Simulation summary

ordered Na<sub>0.5</sub>Li<sub>0.5</sub>Ni<sub>2</sub>O<sub>3</sub> [P-3m1, trigonal] was studied in PBE, where its formation energy equals -1.01 eV atom⁻¹.